| Compound | Symmetry | Theory | Reciprocal of the direction-averaged inverse hole effective mass [mₑ] |
|---|---|---|---|
| PbSrTi2O6 | P4mm | PBE+U | 1.496 |